DFT results

At the WC level, a neutral oxygen-site vacancy in SrHfO₃ (strontium hafnate) (R-3, No. 148) (30-atom cell, from the pure elements) (remark: doubtful: it includes the strain energy of another functional's geometry) shows a formation energy of 6.69 eV. According to MACE-MPA-0+D3(BJ) (machine-learned potential), In₄AlGaTe₂Se₄ (Cm, No. 8) has a formation energy per atom of -0.44 eV per atom. According to r2SCAN meta-GGA, Tl5In3C6 (Pm) has a mass per unit volume of 9.220 g/cm3, an average nearest-neighbour interatomic distance of 2.279 Å, an a-axis lattice constant of 6.597 Å, a b of 3.804 Å, a c of 10.56 Å and a conventional unit cell angle β of 102.0 deg. At the DFT (PBEsol) level, strontium at the potassium position in K₂ScRuO₆ (Fm-3m, No. 225) (1 in 8) (remark: doubtful) shows a substitution energy E_sub of -3.96 eV. At the rVV10 level, vanadium at the molybdenum position (next to 2 S and 4 Te) in TiMo₃S₂Te₆ (Pm, No. 6) (1 in 6) shows an a-axis lattice constant of 6.165 Å, a b of 3.536 Å, a c of 13.84 Å, an average distance from the dopant site to its 6 nearest neighbors of 2.633 Å and a per-atom volume change ΔV/V0 of -0.070 %. According to r2SCAN meta-GGA, the (1 0 1) facet of Ti₃Ni₂ (P4/mmm, No. 123) (8.7 Å film) has a surface energy γ of 2.19 J/m2. According to r2SCAN+rVV10, scandium at the copper position in SrCu₂O₃ (Cmmm, No. 65) (1 in 12) has an electronic density of states near the Fermi level (within about 0.4 eV) of 0.301 states/eV per atom. According to MACE-MPA-0 (machine-learned potential), NbAu₄Ag (P4/mmm, No. 123) (remark: without LO-TO splitting) has a highest optical phonon frequency at Γ of 184 1/cm. At the DFT (PBEsol) level, zinc at the aluminum position (11-fold site) in ZrPdAl₅ (P4/mmm, No. 123) (1 in 20) shows a substitution energy E_sub of -0.04 eV. According to r2SCAN meta-GGA, palladium at the gold position (site 2 of 3) in V₂Au₃ (P4/nmm, No. 129) (1 in 24) (remark: not the ground state; doubtful: the cells may be in different spin or electronic states, so their differences needn't come from the stated change) has an electronic density of states near the Fermi level (within about 0.4 eV) of 0.678 states/eV per atom, a spin polarisation in the vicinity of the Fermi level of 38.24 %, a net spin magnetisation per cell of 23.36 μ_B and a maximum local spin moment of 2.130 μ_B. At the LAK level, Mg₆SeSTe₄ (Cm, No. 8) shows a calculated Eg of 2.96 eV. According to DFT (PBEsol), zirconium at the titanium position in Cu3Au-type TiPt₃ (12.5% Zr) has an electronic density of states near the Fermi level (within about 0.4 eV) of 0.663 states/eV per atom.